Simulation summary

Crystal, Case, Method, Remark, Result
H2O2 on anatase TiO2(101) after fluorination to 5.2 terminal and 5.2 bridging F per nm², "non-dissociative adsorption, θ = 0.86 nm⁻²", r2SCAN+rVV10, -, "shortest bond from adsorbate O to surface Ti 2.28 Å; length of the shortest O-H···F H-bond, measured from the adsorbate H atom to the acceptor 1.86 Å; largest change in O–O bond distance upon adsorption -0.013 Å; largest Δd(O-H) on adsorption 0.012 Å"
trifluoroacetylacetone (enol) adsorbed on bare C54-TiSi2(001), "non-dissociative adsorption, θ = 0.64 nm⁻²", rev-vdW-DF2, "the thin slab distorts; the surface is metastable, as it has a lower form", shortest bond from adsorbate O to surface Ti 1.89 Å